Calculated properties

Calculations on an O atom (bonded to H and C; donating an H bond to F, donating an H bond to O) of intact adsorbed hexafluoroacetylacetone (enol) on F-terminated m-HfO₂(-111) (18.3 F nm⁻²) (surface coverage 0.76 nm⁻²) with PBEsol ΔSCF on r2SCAN+rVV10 geometries (remark: not checked against measurements; the surface is metastable, as it has a lower form; a bond of the surface opens) yield a core-level O 1s binding-energy shift (relative to O bonded to H and C in gaseous Hhfac) of 0.07 eV.
With optB88-vdW//rev-vdW-DF2, we obtain for the reaction Ru(cymene)(chd)(g) + 21 CH3OH(g) → Ru(s) + 21 HCHO(g) + 16 CH4(g) (chd: 1,3-cyclohexadiene, cymene: p-cymene) (remark: this method missed its lab check, putting depositions too far uphill) an electronic reaction energy of 7.54 eV, a reaction free energy with each gas at 1 bar (200 °C) of -5.18 eV, a reaction free energy with each gas at 1 bar (300 °C) of -7.26 eV and a reaction free energy with each gas at 1 bar (400 °C) of -9.33 eV.
With HISS, we obtain for one F atom replacing one O atom in a-InGaZnO₄ at a reduced density of 5.24 g/cm³ (on a fourfold-coordinated O site with Zn (2.02, 2.04 Å) and In (2.22, 2.23 Å) neighbors in the defect-free host) (remark: a learned potential made the glass; not checked against measurements; one site in one model) a transition level below conduction band (+1/-1) of -0.32 eV.
With HSE06-D3(BJ)//r2SCAN+rVV10 with a ωB97M-V cluster correction, we obtain for the reaction O-SiHCl2* + H → O-SiHCl* + HCl (ligand's removal by a hydrogen atom; following O-H* + SiHCl3 → O-SiHCl2* + HCl; the grafted Si is bonded to one O of the surface) on α-cristobalite SiO₂(101) surface with 4.9 single silanol groups/nm² (simulation cell of area 1.63 nm²) (remark: not checked against measurements; no other adsorption site was searched) an adsorption energy before reaction (negative if bound) of 0.00 eV.
With rev-vdW-DF2, we obtain for the bond scission of adsorbed AlI₃ that gives AlI₂* and I* on molybdenum (111) (remark: this method puts whole depositions too far uphill) a reaction energy (each species adsorbed separately) of -0.62 eV.
Calculations on wz-AlN:In,Y with 12.5% In and 12.5% Y as percentages of all cation sites (fully relaxed, single Al₃₆In₆Y₆N₄₈ SQS) with HSE06 hybrid DFT yield a static permittivity perpendicular to c (at fixed strain) of 9.12 and a static permittivity along c (at fixed strain) of 11.26.
With r2SCAN molecular dynamics, we obtain for the Si knock-on in Si (silicon) in Fd-3m, No. 227 (PKA bonded to 4 Si, 144-atom supercell, T = 0 K, recoil about 3° off [-3-1-1] and 57° from the direction to a bonded neighbor, impact parameter 0.2 Å with the Si atom 4.5 Å ahead) a greatest kinetic energy of any other atom (after a recoil of 20.6 eV) of 7.7 eV, a greatest kinetic energy of any other atom (after a recoil of 22.6 eV) of 9.4 eV and a greatest kinetic energy of any other atom (after a recoil of 24.8 eV) of 11.3 eV.
With r2SCAN+rVV10, we obtain for perovskite-type SrTiO₃ in which calcium replaces 4 of the strontium atoms in 8 formula units (one quasi-random cell, (001) film at -2% biaxial strain, space group P42mc, pseudocubic axes a ≤ b) (remark: not checked against measurements; the perovskite cell's tilts and polarity may come from its cation order; for one orientation of the dopants) a mean bond angle at the anions that join octahedra of 160.8 degrees.
With HSE06 hybrid DFT, we obtain for F on O's site in amorphous In-Ga-Zn oxide (In:Ga:Zn = 2:1:1) (at an O site originally bonded to Ga at 1.84 Å, Zn at 1.86 Å, In at 2.14 Å) (remark: a learned potential made the glass; not checked against measurements; one site in one model; includes a lasting rearrangement of the glass) a reaction energy of filling the O vacancy (negative if favourable) (from ½F2, charge 0 when empty and +1 when filled, Fermi level at the conduction band minimum) of -4.71 eV and a reaction energy of filling the O vacancy (negative if favourable) (from ½F2, charge +2 when empty and +1 when filled, Fermi level at the conduction band minimum) of -4.21 eV.
Calculations on atomic selenium adsorbed on the (111) surface of Cu (copper) in Fm-3m, No. 225 (Se adsorbed at the close-packed B step (triangular microfacet) of unreconstructed stepped (332) with 11.7 Å wide terraces, coordinated to 1 edge, 1 terrace and 2 step-base Cu, one adsorbate every 7.6 Å along the step) with DFT (PBEsol) yield a height above the unrelaxed step edge of -0.05 Å, an offset from the unrelaxed step edge towards the lower terrace of 2.04 Å and a shortest Se-Cu distance of 2.27 Å.
With HSE06 (partly with r2SCAN force constants) + T-matrix and Boltzmann transport, we obtain for the Cu interstitial in beta-gallium(III) oxide in C2/m, No. 12 (q = +1, defect density 1×10²⁰ cm⁻³, without phonon-carrier scattering, orientational average) (remark: the same calculation in r2SCAN missed its lab check on dopants that give free carriers; the defect's scattering is probably a little low) a lattice thermal conductivity at 300 K (free paths limited by boundaries to 20 nm) of 4.99 W/(m K), a lattice thermal conductivity at 300 K (free paths limited by boundaries to 100 nm) of 7.65 W/(m K) and a lattice thermal conductivity at 300 K (free paths limited by boundaries to 1000 nm) of 11.3 W/(m K).
With DFT (PBEsol), we obtain for the band of the scissor of CH2 bonded to C and N (mixed with the umbrella of CH3 bonded to N; the lower in wavenumber of 2 such; one mode per cell) at the reacting site after the step Hf(NEtMe)4 → Hf(NEtMe)3* + NEtMe* on bare β-Si3N4(0001) (1.5 nm² cell) (remark: such values missed their lab check in r2SCAN+rVV10; the product may have lower forms) a harmonic wavenumber of 1369 cm-1.